DFT results

amorphous 4:2:3 indium-gallium-zinc oxide, In atom (neighbours O at 2.14, 2.15, 2.18, 2.23, 2.23 and 2.37 Å; nearest metal Zn at 3.02 Å; 4.8 Å from the defect) at an O vacancy with one H 2.8 Å away (charge 0; as H on metal; the missing O was bonded to 2 In and 1 Ga; the metals nearest to the vacant site are Ga at 1.8 Å, Ga at 2.3 Å, In at 2.4 Å, Zn at 2.5 Å and In at 2.9 Å) by HSE06 on r2SCAN geometries (remark: not checked against measurements; a learned potential made the glass; it may ionize in a larger cell; this method's Ga and In couplings were 30 to 70% too small in two measured radicals; the isotropic part lacks core polarization; this form is never the stable one in HSE06) => A_iso(¹¹⁵In) 91.0 MHz, ¹¹⁵In hyperfine coupling tensor principal component (smallest in magnitude) 89.0 MHz, middle eigenvalue of the In-115 hyperfine matrix (ordered by magnitude) 89.0 MHz, principal value of A(¹¹⁵In) with the largest magnitude 96.0 MHz